DFT results

Li$_4$AgH$_3$ in I4mm, tetragonal by vdW-DF3-opt2 -> net magnetic moment μ 0.00 μ_B/atom